First-principles data

When the reaction O-H* + GeCl4 + H2O → O-GeCl3* + HCl + H2O (first ligand exchange) on α-cristobalite SiO2(101) surface with 4.9 single silanol groups/nm² (A_cell = 1.63 nm²) is calculated with HSE06-D3(BJ)//r2SCAN+rVV10, the theoretical gap of the thin slab with its surface states (before the step) is 7.75 eV, the highest occupied level of the slab (before the step, relative to vacuum) is -9.19 eV, the lowest unoccupied level of the slab (before the step, relative to vacuum) is -1.44 eV, the theoretical gap of the thin slab with its surface states (after the step, with any gaseous product gone) is 6.15 eV, the highest occupied level of the slab (after the step, with any gaseous product gone, relative to vacuum) is -8.93 eV and the lowest unoccupied level of the slab (after the step, with any gaseous product gone, relative to vacuum) is -2.79 eV.